First-principles data

With r2SCAN+rVV10//rev-vdW-DF2, we obtain for the reaction 7 AlH3(N(CH3)3)(g) + TiI4(g) → Al3Ti(s) + 4 AlH2I(g) + 7 N(CH3)3(g) + 13/2 H2(g) (remark: this method missed its lab check, putting depositions too far uphill) an electronic reaction energy ΔEr of 3.28 eV, a reaction free energy at 200 °C with each gas at 1 bar of -3.27 eV, a reaction free energy at 300 °C with each gas at 1 bar of -4.50 eV and a reaction free energy at 400 °C with each gas at 1 bar of -5.74 eV.
Calculations on the reaction Si2H6(g) + H* → Si2H5* + H2(g) (exchange with a surface group; the molecule's Si atom gives one of its own H atoms to the leaving group, and takes the surface's) at a surface Si atom on H-covered Si(001)-2×1 (2.36 nm² slab cell) with transition-state theory on ωB97M-V//r2SCAN+rVV10 with a CCSD(T) cluster correction (remark: not checked against measurements) yield a log10 of the rate in s⁻¹ per unoccupied site for gas-phase reactant at 1 Torr crossing the barrier at 400 °C of -11.0, a log10 of the rate in s⁻¹ per unoccupied site for gas-phase reactant at 1 Torr crossing the barrier at 600 °C of -7.6, a log10 of the rate in s⁻¹ per unoccupied site for gas-phase reactant at 1 Torr crossing the barrier at 800 °C of -5.4, a log10 of the rate in s⁻¹ per unoccupied site for gas-phase reactant at 1 Torr crossing the barrier at 1000 °C of -3.8, a common logarithm of the rate constant in s⁻¹ for the adsorbed reactant to cross the barrier at 400 °C of -3.5 and a common logarithm of the rate constant in s⁻¹ for the adsorbed reactant to cross the barrier at 600 °C of 0.5.
With scalar-relativistic r2SCAN, we obtain for a single gas-phase pair of neutral Xe and Bi atoms (lowest-lying state found, measured from the free-atom dissociation limit) (remark: not checked against measurements; lacks spin-orbit coupling, which matters here) a pair potential V(r) at r = 2 Å of 11.51 eV, a pair potential V(r) at r = 2.2 Å of 6.060 eV, a pair potential V(r) at r = 2.4 Å of 3.369 eV, a pair potential V(r) at r = 2.6 Å of 2.102 eV, a pair potential V(r) at r = 2.8 Å of 1.486 eV and a pair potential V(r) at r = 3 Å of 0.824 eV.
With r2SCAN-D4//ωB97X-D3(BJ), we obtain for the loss of CO from InH₃(CO) to give InH₃ in the gas phase (remark: not checked against measurements) a BDE at 0 K of 0.28 eV.
With DFT (PBEsol), we obtain for S at the bcc Mo Σ5 (310)[001] symmetric tilt GB (one segregated atom for every 0.78 nm² of boundary) (remark: the same calculation in r2SCAN missed its lab check) a minimum segregation energy over all sites, relative to a substitutional site in bulk Mo (negative if bound) of -2.05 eV.
With HSE06 hybrid DFT, we obtain for interstitial Fe in monoclinic HfO2 [P21/c] (charge 0, spin 1, about C1 symmetry, nucleus: O with 3 Hf at 2.06 to 2.11 Å, 2.41 Å from the atom with the most spin) a Np↑ − Np↓ in the atom's PAW sphere of 0.017 electrons.
Calculations on an O atom (bonded to 1 In, 1 Ga and 1 Zn; 3.23 Å from the defect) at interstitial H (charge -1; as H on metal; nearest metals In at 1.8 Å, Zn at 1.9 Å, Zn at 2.1 Å, Zn at 2.3 Å and In at 3.2 Å) in a-InGaZnO₄ (cooling rate 3 K/ps) with HSE06 on r2SCAN geometries (remark: such values missed their lab check; a learned potential made the glass; usually not the lowest form at this charge; includes a lasting rearrangement of the glass) yield a nuclear quadrupole coupling constant C_Q of ¹⁷O of 3.41 MHz.
Calculations on rutile TiO₂ with 1 Ti replaced by Al and 1 interstitial hydrogen in a supercell of 8 formula units (lowest-energy configuration found, (001) film under -2% biaxial strain, space group P1, ideal rutile axes with a ≤ b) with DFT (PBEsol) (remark: the same calculation in PBEsol on the r2SCAN+rVV10 structure missed its lab check) yield an electronic dielectric constant along a of 6.57, an electronic dielectric constant ε∞ along b of 6.66 and a high-frequency dielectric constant along c of 7.48.